First-principles data

gaseous InCl3(py), name: trichloro(pyridine)indium
functional: binary-encounter-Bethe (BEB) theory on G0W0 levels//ωB97X-D3(BJ)
remark: this method missed its lab check
maximum of the total ionization cross section σ_ion(E) for electron collisions: 26.8 Å²